Simulation summary

We ran r2SCAN meta-GGA on ScPt6Bi2 in I4mm and found that its cell volume per atom is 19 Å^3/atom.